According to r²SCAN+SOC, the (110) orthorhombic AlY$_3$N surface (space group Cmcm) (13.6 Å film) has an electron work function of 2.79 eV.
At the r2SCAN level, the (11$\bar{2}$0) hexagonal CoVSi surface (space group P6$_3$mc) (3.9 Å film) shows an electron work function of 4.73 eV.